Simulation summary

VCo2NiSi2 in P21/m, (010) surface, 3.5 Å film by DFT (PBE) (remark: doubtful: it includes the strain energy of another functional's geometry) → E_surf 2.23 J/m^2
NaCl, (001) film, about 14 Å thick, with Ag for the outermost Na by DFT (PBEsol) → E_vac − E_VBM 5.82 eV
PtGe2 (platinum digermanide) in Pnnm, (010) face, 9.3 Å film by DFT (PBEsol) → electronic DOS in a window of about ±0.2 eV centered on the Fermi energy 0.607 states/eV per atom
Mg3H4O5 in P-3m1, neutral H vacancy (site 2 of 2), 48-atom cell, from the pure elements by MACE-MPA-0+D3(BJ) (machine-learned potential) → ΔE_f 2.26 eV
IrScAs in P31m, neutral As-site vacancy (VAs) (next to 6 Ir and 3 Sc), 27-atom cell, from the pure elements by DFT (r2SCAN) (remark: doubtful: it includes the strain energy of another functional's geometry) → ΔE_f 0.20 eV
Sn4ZrHfS8Se4 in Cm by r²SCAN+rVV10 → hole effective mass (harmonic mean over directions) 0.351 mₑ
(010)-oriented Mo2NbTi surface in Imm2, 8.9 Å film by DFT (r2SCAN) → computed energy gap 0.00 eV
In6TeSe2S3 in Cm, atomically thin sheet, 2 layers by hybrid DFT (HSE06) (remark: doubtful) → electron affinity (EA) 4.62 eV
In2ScYN4 in Pmm2 by PET-OMat-S (machine-learned potential) → isotropic shear modulus μ (Hill approximation) 86.73 GPa, aggregate Young's modulus Y (VRH) 219.9 GPa, Poisson's ratio from the Hill-averaged bulk and shear moduli 0.268, longitudinal sound speed in the polycrystalline material 6.412 km s⁻¹, polycrystalline transverse sound velocity 3.612 km s⁻¹, Debye temperature from elastic wave velocities 507.5 K
Hf3Ge2 in P4/mbm, Zr incorporated on the Hf sublattice (ZrHf) (4-fold site), 1 in 18 by SCAN (remark: doubtful: it includes the strain energy of another functional's geometry) → substitution energy E_sub -0.21 eV
(001)-oriented C54 titanium disilicide surface in Fddd, 10.6 Å film by DFT (PBEsol) → E_surf 2.13 J/m^2
In2Ga3ScN6 in Pm by DFT (PBEsol) → hole effective mass (harmonic mean over directions) 0.564 mₑ
LaYO3 in P21/m, (010) surface, 5.6 Å film by DFT (LDA) → E_vac − E_VBM 4.09 eV
HfO2 (hafnium oxide) in P-3m1 by PBE0@PBE → computed maximum bandgap in the neighbourhood of the Fermi energy 7.140 eV, computed ε(lowest unoccupied) − ε(highest occupied) 7.140 eV [lab value: HfO2 (phase not stated): band gap 5.8 eV]
SnSSe in P3m1, neutral S vacancy (site 4 of 4), 36-atom cell, from the pure elements by vdW-DF (remark: doubtful: it includes the strain energy of another functional's geometry) → ΔE_f 1.14 eV
GeSe2 (germanium diselenide) in Fdd2, (010) face, 22.1 Å film by PW91 → computed smallest direct gap 1.066 eV [lab value: bulk GeSe2 (P21/c): band gap 2.5 eV (crystalline)]
(010)-oriented Ta3CN2 surface in Amm2, 4.5 Å film by DFT (PBEsol) → mean nearest-neighbour distance 2.006 Å, separation of the film's two opposite outermost atomic planes 3.541 Å, smallest interatomic separation 1.984 Å
NbTa3O10 in Pm by SevenNet-0 (machine-learned potential) → ΔH_f -2.75 eV atom⁻¹
(001)-oriented Au2Mn surface in I4/mmm, 17.4 Å film by DFT (r2SCAN) → magnetic moment per atom 1.46 Bohr magnetons per atom
PbBaGe2 in C2/m by DFT (LDA) (remark: doubtful: it includes the strain energy of another functional's geometry) → ΔH_f -0.30 eV atom⁻¹
Ga4As3N in P-43m, neutral As-on-Ga antisite, 32-atom cell by DFT (PBE) → maximum atomic displacement in the host lattice 0.496 Å
Li2SeO4 (lithium selenate) in Cmcm by DFT (r2SCAN) → electron effective mass m* 0.72 mₑ
(010)-oriented BaSeS surface in Cc, 7.4 Å film by DFT (PBE) → E_surf 0.54 J/m^2
(11-20)-oriented Al3CuTi surface in P3m1, 8.3 Å film by DFT (PBE) (remark: doubtful: it includes the strain energy of another functional's geometry) → E_surf 1.22 J/m^2
Hf2CO in R-3m, (10-10) surface, 4.7 Å film by DFT (PBEsol) → work function φ 3.85 eV
anatase-type ZrO2 in I41/amd, (110) surface, 7.1 Å film by rigid-ion Morse (force field) → E_surf 2.67 J/m^2 [lab value: ZrO2 (monoclinic, P21/c): mean surface energy 3.4 J/m² (surface enthalpy, anhydrous surface, averaged over facets, calorimetry on nanoparticles)]
(010)-oriented ZnNa2GeO4 surface in C2/m, 4.5 Å film by DFT (PBE) → E_surf 0.89 J/m^2
SnCuNi2 in Amm2, Ge incorporated on the Sn sublattice (GeSn) (site 1 of 2), 1 in 8 by PET-MAD-S 1.6 (machine-learned potential) → substitution energy E_sub -0.13 eV
GeSb2STe3, neutral Sb antisite on the S site (SbS) in a sheet, 28-atom cell by hybrid DFT (HSE06) → highest spin moment of any atom 0.115 Bohr magnetons
Mg3Bi in Pm-3m, (111) surface, 10.5 Å film by DFT (PBEsol) (remark: doubtful) → electronic DOS in a window of about ±0.2 eV centered on the Fermi energy 0.509 states/eV per atom
Al3Ga2InAs2P4 in P1, neutral Ga antisite on the Al site (GaAl) (site 2 of 3), 36-atom cell, from the pure elements by DFT (PBEsol) → ΔE_f 0.31 eV
MgSrSe2 in R-3m, Br incorporated on the Se sublattice (BrSe), under -1.5% of biaxial strain in the (0001) plane ({111} on the underlying cubic axes), 25% Br by DFT (PBEsol) (remark: doubtful: the moment doesn't fit the electron count, so bands are partly filled on this k-mesh) → total spin moment per cell 0.714 Bohr magnetons, highest spin moment of any atom 0.079 Bohr magnetons